Calculated properties

Q: What does r²SCAN give for Se substituting for O (3-fold site) in ZnMn2SnO6 in R3 (1 in 24)?
A: The lattice parameter along the a axis is 5.254 Å, the c is 14.35 Å, the average nearest-neighbor distance at the 3-coordinate dopant site is 2.393 Å and the volumetric strain based on volume per atom is 5.116 %.

Task: estimate the HISS+SOC result for tetragonal Zr4NiCu(101) in P4/mcc (d_slab = 6.0 Å) (remark: doubtful: it includes the strain energy of another functional's geometry).
Answer: E_surf 1.81 J/m^2

Task: estimate the LDA result for the Br_{Te} defect (site 2 of 5) in trigonal TiPt4Se5Te5 in P3m1 (1 in every 15 substituted).
Answer: electronic density of states near the Fermi level (within about 0.4 eV) 0.433 states/eV per atom, M_tot per cell 0.007 μB and highest spin moment of any atom 0.001 μB

Task: estimate the PET-OMAD-S (machine-learned potential) result for V5W3Sn in Imm2.
Answer: polycrystalline shear wave velocity 2.330 km/s and Debye characteristic temperature from elastic data 318.5 K

Task: estimate the r2SCAN+SOC result for a neutral Rh-on-Ga antisite in Sc2Rh4ZnGa in P4/mmm (32-atom cell).
Answer: electronic density of states near the Fermi level (within about 0.4 eV) 0.486 states/eV per atom

Q: What does optPBE-vdW give for the (010) surface of Ca2Zn3In in Cm (9.1 Å film)?
A: The electronic density of states near the Fermi level (within about 0.2 eV) is 0.674 states/eV per atom.

Task: estimate the SOGGA result for a sheet of UO2F2 in R-3m (2 layers).
Answer: ionisation energy 8.63 eV

Q: What does r²SCAN give for the Au_{Hg} defect (site 2 of 2) in orthorhombic BeHg3Te4 in Amm2 (1 in every 12 substituted)?
A: The lattice parameter along the a axis is 4.438 Å, the unit cell dimension b is 8.955 Å, the c is 12.72 Å, the average nearest-neighbor distance at the 4-coordinate dopant site is 2.692 Å and the volumetric strain based on volume per atom is -1.139 %.

Q: What does GGA-PBEsol give for a neutral Ni vacancy in Ni3Al in P63/mmc (24-atom cell)?
A: The electronic density of states near the Fermi level (within about 0.4 eV) is 1.029 states/eV per atom, the spin polarization around the Fermi energy is -15.44 % and the highest spin moment of any atom is 0.185 μB.

Task: estimate the rev-vdW-DF2 result for triclinic RhMnSe4 in P-1.
Answer: electronic density of states near the Fermi level (within about 0.4 eV) 0.523 states/eV per atom, spin polarization around the Fermi energy -2.67 % and highest spin moment of any atom 2.860 μB

Q: What does r²SCAN give for orthorhombic Lu2Pt(010) in Pnma (d_slab = 9.2 Å)?
A: The E_surf is 1.26 J/m^2.

Q: What does GGA-PBEsol give for tetragonal SrScAs in I4/mmm?
A: The enthalpy of formation is -0.94 eV atom⁻¹.

Q: What does r²SCAN give for orthorhombic TaVWSi6 in Fmm2?
A: The electronic density of states near the Fermi level (within about 0.2 eV) is 0.284 states/eV per atom.

Task: estimate the HISS result for tetragonal Y8CuSe7 in I4/mmm.
Answer: electronic density of states near the Fermi level (within about 0.4 eV) 0.363 states/eV per atom

Task: estimate the HSE result for Zn substituting for Ga (next to 5 Ga) in BaCoGa6 in P4/mmm (16.7% Zn).
Answer: electronic density of states near the Fermi level (within about 0.4 eV) 0.395 states/eV per atom

Task: estimate the HSE result for rhombohedral SnGe4Se4Te in R3m.
Answer: volume 25.1 Å³ per atom